Task: estimate the HSE06 result for Mo on Zn's site in Zn4SeS3 (P-43m) (an ordered alloy).
Answer: distance from the Mo atom to its nearest neighbour, S (charge -1) 2.48 Å and displacement of the Mo atom from the lattice site (charge -1) 0.42 Å